Calculated properties

[r²SCAN] distorted-rutile niobium dioxide in I41/a, Ta interstitial (Ta_i) (remark: this charge state isn't settled): distance from the Ta atom to its nearest neighbour, O (charge +3) = 2.11 Å, distance from the Ta atom to its nearest neighbour, O (charge +1) = 2.11 Å